DFT results

HSE06 gives AlGa5N5As in P3, no. 143 a ΔE_f of -0.52 eV per atom.
PBEsol predicts that CrMoSc2 in P4mm, no. 99 has a density of states N(E) averaged over approximately E_F ± 0.4 eV of 1.017 states/eV per atom.
AM05 predicts that the (11-20) surface of MgCd3S2Se2 in R3m (6.3 Å film) (remark: doubtful: it includes the strain energy of another functional's geometry) has a surface energy per unit area of 0.44 J/m2.
r2SCAN gives V substituting for Nb in L12 NbRu3 in Pm-3m (1 in 8) a density of states N(E) averaged over approximately E_F ± 0.4 eV of 1.041 states/eV per atom.